ωB97X-D3(BJ) gives gaseous PhNO2 (name: nitrobenzene) a N–O bond length of 1.213 Å, a N–C bond length of 1.483 Å, a carbon–carbon bond length of 1.392 Å and a C–H bond length of 1.090 Å.